compound, space group, system, method, remark, result
amorphous 2:3:1 indium-gallium-zinc oxide, -, "O atom (bonded to 3 In and 1 Zn; 2.94 Å from the defect) at an O vacancy (charge +2; the missing O was bonded to 2 In, 1 Ga and 1 Zn; nearest metals In at 2.0 Å, Zn at 2.0 Å, In at 2.4 Å, Ga at 2.6 Å and Ga at 3.6 Å)", r2SCAN, such values missed their lab check; a learned potential made the glass, ¹⁷O NMR quadrupolar coupling parameter C_Q -4.01 MHz; quadrupolar asymmetry 0.65
HF2⁻(aq) with NH4⁺(aq) cleaving the Si-Si bond of SiH-Si at a corner of a ten-atom silicon cluster capped with H modelling a (111) surface, -, "associative reaction path, 1 M etchant as a preformed complex, 3 added explicit waters", ωB97M-V/C-PCM//B3LYP-D4, "this method missed its lab check; no saddle was found, so a constrained structure stands in for it", free energy of the second transition state (Si–Si bond breaking) with respect to the isolated reactants at 25 °C 122.8 kJ/mol
α-cristobalite SiO2(101) with a single-silanol density of 4.9 nm⁻², -, "band of the bend of OH bonded to Si (mixed with the Si-O stretch of OH bonded to Si; 2 modes per cell) at the reacting site after the step O-H* + Si(nPr)Cl3 → O-SiCl3* + C3H8, lateral cell size 1.6 nm²", rev-vdW-DF2, not checked against measurements; the product may have lower forms, IR intensity per cell with the field normal to the surface 170 km/mol
monoclinic HfO2, P21/c, "Rh interstitial, charge 0, spin 1/2, about C1 symmetry, nucleus: O with 3 Hf at 2.09 to 2.15 Å and 1 Rh at 2.17 Å, 2.17 Å from the atom with the most spin", HSE06, this charge is never the stable one, ¹⁷O Fermi contact term -32.1 MHz; anisotropic part b of the ¹⁷O hyperfine interaction (A∥ = a_iso + 2b) -8.96 MHz; electric quadrupole interaction constant eQV_zz/h of O-17 -2.36 MHz; η_EFG 0.72; integrated spin magnetization in the atom's Voronoi volume 0.053 electrons; N_s↑ − N_s↓ in the atom's PAW sphere 0.004 electrons
zinc-blende CdTe, F-43m, "Ag on Cd's site, net spin 1 μB at charge 0 and 0 μB at charge -1", r2SCAN, depends on the cell's size; such energies were too low in their lab check, "E_em for electron capture at q = 0 (vertical, if radiative) 0.98 eV; vertical photoionisation energy for electron release from charge state -1 1.09 eV; vertical emission energy for radiative capture of a hole by the defect in charge state -1 0.08 eV; Franck-Condon photoionization energy for hole release from charge 0 0.19 eV"
"Al(CH3)2Cl(ads) → Al(CH3)2(ads) + Cl(ads) on Al-terminated RuAl(100), PF3-precovered at 1.9 nm⁻²", -, simulation cell of 1.07 nm² in the surface plane, rev-vdW-DF2, this method missed its lab check on clean surfaces' barriers; an adsorbed state may be short-lived, activation barrier relative to the adsorbed reactant 0.45 eV
SiH2(NEt2)2 adsorbed on bare wurtzite ZnO(10-10), -, "adsorbed without dissociation, 0.54/nm²", RPBE-D3//r2SCAN+rVV10, "not checked against measurements; partly dissociated, with a bond stretched by over 18%", "energy of adsorption, negative when adsorption is favorable -3.05 eV"
tetragonal GeO2, -, "N substituting for O neighboring N substituting for O, charge -1, spin 1/2, about C1 symmetry, nucleus: O with 3 Ge at 1.86 to 2.00 Å, 2.68 Å from the atom with the most spin", HSE06, -, ¹⁷O Fermi contact term -3.23 MHz; anisotropic part b of the ¹⁷O hyperfine interaction (A∥ = a_iso + 2b) -2.62 MHz; electric quadrupole interaction constant eQV_zz/h of O-17 7.90 MHz; η_EFG 0.06; integrated spin magnetization in the atom's Voronoi volume 0.013 electrons; atomic p spin population ρ_p (PAW sphere) 0.010 electrons
monoclinic ZrO2, P21/c, "Sc on Zr's site next to Ta on Zr's site, in its lowest form at each charge", HSEsol, the supercell may bias an open shell's anisotropy; not checked against measurements, "lowest principal elastic dipole moment at charge +1 and E_F = E_v (positive sign: defect expands the lattice) -10.7 eV; intermediate principal component of the defect elastic dipole in charge state +1, Fermi energy at the valence-band maximum, positive for a defect that expands the host -6.6 eV; largest eigenvalue of the defect force-dipole tensor at charge +1, with the Fermi level at the valence band edge (positive when the defect expands the lattice) -4.3 eV"
"hydroxylated α-Al2O3(1-102), with 4.1 terminal OH and 4.1 bridging OH per nm², after adsorbing 6.6 HCl per nm²", -, lateral cell area of 1.22 nm², r2SCAN+rVV10, "a rebuilt layer, which a real surface needn't reach; from a provisional projection; the starting surface has a lower form", "bond-averaged Cl-Al ICOHP for added Cl atoms with Al coordination number 1 -6.50 eV; ICOBI bond index of the Cl–Al bonds, averaged over added Cl with Al coordination number 1 0.73"
"indium gallium oxide (amorphous, 1 In per 1 Ga)", -, "Ga atom (neighbours O at 1.81, 1.87, 1.99 and 2.08 Å; H at 1.59 Å; nearest metal Ga at 3.04 Å; 1.58 Å from the defect) at an O vacancy with one H 3.2 Å away (charge -1; as H on metal; the missing O was bonded to 3 In and 1 Ga; the metals nearest to the vacant site are Ga at 1.7 Å, In at 1.8 Å, In at 2.5 Å, Ga at 3.6 Å and Ga at 3.7 Å)", HSE06 on r2SCAN geometries, "such values missed their lab check; a learned potential made the glass; metals trap two of the electrons, and in HSE06 such forms are almost never as stable as charge +1; the sign means little, as η is near 1", C_Q (e²qQ/h) of ⁷¹Ga 16.2 MHz; quadrupolar asymmetry 0.87
clean (111) surface of copper, -, "surface Cu atom (bonded to 9 Cu, and to Sn of the adsorbate; level with the adsorbate-free surface's top heavy atom; one of 3 alike) beside reacted Sn(NMe2)4 (split into C6H18N3Sn (on Cu) and C2H6N (on Cu)), surface coverage 0.67 nm⁻²", PBEsol ΔSCF on r2SCAN+rVV10 geometries, "its lab check passed, but had no case like this; other products may be lower", "E_B(Cu 2p3/2) (E_F = 0, calibrated to one experimental line) 932.84 eV; Cu 2p3/2 CLS relative to the substrate component 0.03 eV"
buckled-dimer Si0.5Ge0.5(100)p(2×2) surface without adsorbates, -, "O atom (in C5MoO5; bonded to C; one of 5 alike) of reacted Mo(CO)6 (split into C5MoO5 (on Ge and Si) and CO (on Si)), surface coverage 0.82 nm⁻²", r2SCAN on r2SCAN+rVV10 geometries, "one random arrangement of the alloy; other products may be lower; less sure, as electrons probably drifted into a level that the hole pulls down", atoms-in-molecules (AIM) charge on O with the core vacancy present and its charge counted -0.71 e; Bader electrons gained by the adsorbate upon core-hole creation (overestimates the charge transfer) 0.39
interstitial Co in amorphous GeSe, -, "-1 charge state, Fermi level at the middle of the gap, averaged over supercells using the most stable site in each", r2SCAN+rVV10 on r2SCAN geometries, not checked against measurements; a learned potential made the glass; charge or spin leaves the guest in some cells, solution energy referenced to bulk Co -0.06 eV; solution energy relative to an isolated Co atom -4.95 eV
amorphous 10:1:1 indium-gallium-zinc oxide, -, "In atom (bonded to 5 O; 3.85 Å from the defect) at an O vacancy holding one H (charge -1; as H on metal; the missing O was bonded to 4 In; nearest metals In at 2.0 Å, In at 2.5 Å, In at 2.5 Å, Ga at 2.7 Å and In at 3.2 Å)", HSE06 on r2SCAN geometries, "such values missed their lab check, which had only other elements; a learned potential made the glass; it may ionize in a larger cell; metals trap two of the electrons, and in HSE06 such forms are almost never as stable as charge +1; includes a lasting rearrangement of the glass", ¹¹⁵In NMR quadrupolar coupling parameter C_Q 126 MHz
single SnSe2 sheet on a polar monolayer Al2Se3 substrate of the α-In2Se3 structure type, -, "SnSe2 (1×1) on the four-coordinate face of the polar monolayer (1×1), the latter strained to match and polarized toward the interface", rev-vdW-DF2, "not checked against measurements; rough, as the gap is nearly or fully closed", E_v vs. top-surface vacuum level -5.447 eV; CBM energy referenced to the top-surface vacuum level -5.442 eV
4H-SiC(11-20) passivated with hydrogen except at the sites involved, -, "reaction GeH4(g) → GeH3* + H* (dissociative adsorption; GeH3 goes to the C atom and H to the Si atom) at two bonded surface atoms (bare Si and bare C), periodic cell with a 1.07 nm² cross section", HSE06-D3(BJ)//r2SCAN+rVV10, not checked against measurements, "energy of adsorption of the unreacted species (exothermic taken as negative) -0.54 eV; relative energy of the product (non-interacting reactants taken as zero) -2.77 eV; reaction energy from the separated reactants to the product, at the best site found -3.29 eV"
polar Pca2_1 Hf0.5Zr0.5O2(001) slab between two RuAl(110) electrodes held at the same potential, -, "8 cation planes thick, ordered alloy, CsCl-type RuAl strained to fit the film, abrupt single-domain model, polarization counted from cubic fluorite, with 1/2 O added and 1/2 H added for each outermost cation at its top interface", PBEsol on r2SCAN+rVV10 geometries, "not checked against measurements; such voltages were far off in lab checks, mostly with the wrong sign", internal bias voltage at zero displacement field (top minus bottom electron barrier height) 0.08 V
monoclinic Ga2O3, -, "Zn substituting for Ga neighboring N substituting for O, charge +3, at a 4-fold site of Ga and a 3-fold site of O, C1 but nearly Cs symmetry, local vibrational mode: the 2nd highest of 2, an asymmetric O-N-O stretch", r2SCAN, may lie within the host's longitudinal optical band, fractional contribution of the defect's nitrogen atom to the kinetic energy of the mode 0.47; KE(O)/KE(mode) for O at 1.38 Å from defect N (higher ratio of 2 such atoms) 0.16; fraction of the mode's kinetic energy on an O atom 1.38 Å from the defect's N (smaller fraction of 2 such atoms) 0.15; kinetic energy fraction of the mode localized on an O atom near the defect 0.07
amorphous 1:3:2 indium-gallium-zinc oxide, -, "O atom (bonded to 1 In and 2 Zn; 2.68 Å from the defect) at interstitial H (charge -1; as H on metal; nearest metals Zn at 1.8 Å, In at 2.0 Å, Zn at 2.6 Å, Ga at 2.8 Å and Ga at 2.9 Å)", r2SCAN, such values missed their lab check; a learned potential made the glass; usually not the lowest form at this charge, ¹⁷O NMR quadrupolar coupling parameter C_Q -3.97 MHz; quadrupolar asymmetry 0.73
the aqueous cleavage of the Si-N bond of SiF3-NHBH2 (a cluster model of SiBN) by HF, -, "3 further explicit waters, etchant at 1 mol/L, associative path", ωB97M-V/C-PCM//B3LYP-D4, "this method missed its lab check; in ωB97M-V/SMD it lies below a neighboring minimum, so is no barrier from that side", ΔG‡ for Si-N bond cleavage via TS3 measured from the separated reactants at 25 °C 17.2 kJ/mol
gas-phase dissociation NiMe2(tmeda) → NiMe2 + tmeda, -, tmeda: tetramethylethylenediamine, r2SCAN-D4//ωB97X-D3(BJ), not checked against measurements; a ground state's spin is unsure, bond dissociation energy (BDE) at 0 K 2.03 eV
"indium gallium oxide (amorphous, 1 In per 5 Ga)", -, "O atom (bonded to 3 Ga; 2.34 Å from the defect) at interstitial H (charge -1; as a hydroxyl; nearest metals Ga at 2.3 Å, Ga at 2.7 Å, Ga at 2.7 Å, Ga at 2.7 Å and In at 2.8 Å)", r2SCAN, "such values missed their lab check; a learned potential made the glass; metals trap two of the electrons, and in HSE06 such forms are almost never as stable as charge +1; includes a lasting rearrangement of the glass", ¹⁷O NMR quadrupolar coupling parameter C_Q 5.63 MHz; quadrupolar asymmetry 0.48
4-layer GaS slab stacked AbbA BaaB AccA CaaC from bottom to top, -, "anion positions in capital letters, lowest atomic plane first", HSE06-D3(BJ) on r2SCAN+rVV10 geometries, not checked against measurements, "Δφ (electrostatic potential in vacuum, above minus below) -6.9 mV; vertical electric polarisation P_2D (upwards taken as positive) -0.061 pC/m"
a parallel bilayer of CdI2-type ZnBr2 on ZrSe2 in AbC AbC stacking, -, "sites lettered from the bottom, anions in capitals, strained to a common lattice", rev-vdW-DF2, not checked against measurements, E_v vs. top-surface vacuum level -5.621 eV; CBM energy referenced to the top-surface vacuum level -5.245 eV
ScAl, Pm-3m, "vacancy-assisted W migration, Al-site substitutional–vacancy pair, vacancy also on the Al site", PBEsol on r2SCAN geometries, not checked against measurements, impurity–vacancy binding energy (positive if attractive) -0.15 eV
ZrC, Fm-3m, pure shear stress on the (111) plane in the [11-2] direction, r2SCAN, past the first instability in r2SCAN, strain perpendicular to the slip plane at a shear strain of 17.5% 2.3 %; strain perpendicular to the slip plane at a shear strain of 21% 3.2 %; strain perpendicular to the slip plane at a shear strain of 24.5% 4.3 %; strain perpendicular to the slip plane at a shear strain of 28% 5.5 %; strain perpendicular to the slip plane at a shear strain of 31.5% 6.8 %; strain perpendicular to the slip plane at a shear strain of 35% 8.3 %
TiSi2, Cmcm, "P bound to the Si vacancy, energetically most favorable Si site, P adjacent to 2 Si and 6 Ti, including the cost of creating the vacancy, relative to gas-phase P2 and elemental Si", r2SCAN, not checked against measurements, solution energy E_sol excluding zero-point energy -1.03 eV; zero-point-corrected energy of solution ΔE_sol -1.00 eV
gaseous LaH(NEtMe)2, -, name: bis(ethylmethylamido)hydridolanthanum, ωB97X-D3(BJ), -, center-to-ligand La-H separation 2.191 Å; shortest La–N bond length (central atom to ligand) 2.281 Å; longest La–N distance from the central atom to a ligand 2.287 Å; H–La–N interatomic angle 117 °; nitrogen–lanthanum–nitrogen angle 126 °
hexagonal GaN, -, "W interstitial, charge +1, spin 1/2, about Cs symmetry, nucleus: Ga with 4 N at 1.88 to 1.96 Å, 3.51 Å from the atom with the most spin", HSE06, -, nuclear quadrupole coupling constant (NQCC) of gallium-69 15.8 MHz; η_EFG 0.47; integrated spin magnetization in the atom's Voronoi volume 0.005 electrons; N_s↑ − N_s↓ in the atom's PAW sphere 0.003 electrons; atomic p spin population ρ_p (PAW sphere) 0.004 electrons
the aqueous cleavage of the Si-N bond of Si(NHSiH3)(NH2)2-NHSiH3 (a cluster model of silicon nitride) by HF2⁻ with NH4⁺, -, "3 further explicit waters, etchant at 1 mol/L, its parts already together, associative path", ωB97M-V/SMD//B3LYP-D4, "this method missed its lab check; probably overstates the barrier, as another protonated group would leave first; ωB97M-V's Si-N barriers are far below those from measured etch rates", gas-phase electronic contribution to ΔG‡ at 25 °C 51.3 kJ/mol; implicit solvation contribution to the free energy barrier at 25 °C 4.7 kJ/mol; zero-point energy contribution to the Gibbs free energy of activation at 25 °C -8.8 kJ/mol; thermal enthalpy contribution to the Gibbs free energy of activation at 25 °C 0.4 kJ/mol; entropy term (-TΔS) of the free energy barrier at 25 °C -1.4 kJ/mol
Si vacancy with added 3 H near the interface of SiO2 on the polar faces of 4H-SiC, -, "in the 4H-SiC, 0.7 Å away from interface 1 with SiO2, Si face (0001)", r2SCAN, one site in one model; a metastable level in HSE06; the passivant doesn't stay bonded at the defect; the defect moves or rebonds away from this site; includes a wider rearrangement of the stack; its rebonding leaves an atom further out short of a bond; its depth differs with its charge; the same calculation in HSE06 missed its lab check, Fermi level above the 4H-SiC VBM at which charge states +4 and +3 have equal formation energy 0.81 eV